Task: estimate the rev-vdW-DF2//r2SCAN+rVV10 result for the reaction Al-N-H* + Si2Cl6 → Al-N-Si(SiCl3)Cl2* + HCl (next cycle's ligand exchange; following N-H* + AlMe3 → N-AlMe2* + CH4 and then N-AlMe2* + NH3 → N-AlMe(NH2)* + CH4 and then N-AlMe(NH2)* + NH3 → N-Al(NH2)2* + CH4; the grafted Al is bonded to one N and two NH2 of the surface; SiCl3 = trichlorosilyl) on (0001)-oriented beta-Si3N4 with surface concentrations of 6.0 NH2/nm2 and 6.0 NH/nm2 (in-plane supercell area of 1.50 nm²) (remark: r2SCAN+rVV10 missed its lab check on barriers; a higher saddle may lie on the way).
Answer: barrier height ΔE‡ referenced to the adsorbed reactant state 1.38 eV, energy of the activated complex with the isolated reactants taken as zero -0.28 eV and activation barrier for the reverse reaction, starting from the adsorbed products 1.06 eV

Q: What does G0W0@ωB97X-D3(BJ)//ωB97X-D3(BJ) give for gaseous RuOBr3 (name: tribromooxoruthenium) (remark: not checked against measurements)?
A: The BE of occupied level 13 (levels counted from the highest, degeneracies grouped) is 15.0 eV, the BE of occupied level 14 (levels counted from the highest, degeneracies grouped) is 15.5 eV, the BE of occupied level 15 (levels counted from the highest, degeneracies grouped) is 15.9 eV, the BE of occupied level 16 (levels counted from the highest, degeneracies grouped) is 15.9 eV, the BE of occupied level 17 (levels counted from the highest, degeneracies grouped) is 24.4 eV and the BE of occupied level 18 (levels counted from the highest, degeneracies grouped) is 29.9 eV.

Task: estimate the LDA on r2SCAN+rVV10 geometries result for a ferroelectric Pca2_1 Hf0.5Zr0.5O2(111) film sandwiched between Ru(0001) electrodes under short-circuit conditions (6-cation-plane ordered-alloy film, hcp Ru electrodes strained to the film's in-plane lattice, abrupt monodomain model, P referenced to cubic fluorite, top electrode's interfacial plane replaced by Al, polarization directed toward the top interface) (remark: the same calculation in HSE06 missed its lab check).
Answer: Schottky barrier for electrons ΦBn (P away from the contact) 1.40 eV, electron SBH at the interface on the head side of the polarization vector 1.07 eV, Φp (P pointing away from the interface) 2.55 eV and p-type Schottky barrier with polarisation pointing towards the interface 2.89 eV

Task: estimate the HSE result for Be on Al's site in wurtzite AlN (P63mc) (charge 0, spin 1/2, about C3v symmetry, nucleus: Al with 4 N at 1.87 to 1.90 Å, 1.89 Å from the atom with the most spin, mean of 3 alike) (remark: the isotropic part lacks core polarization).
Answer: smallest-magnitude principal component of A(²⁷Al) -25.2 MHz, intermediate-magnitude principal value of the ²⁷Al hyperfine tensor -28.0 MHz and aluminum-27 A-tensor principal value with the largest magnitude -28.7 MHz